r2SCAN meta-GGA run on NiCu3 (Pm-3m) finished: E_f = 0.03 eV atom⁻¹
r2SCAN+SOC run on tetragonal Hf4CN (I-4m2) finished: E_f = -1.04 eV atom⁻¹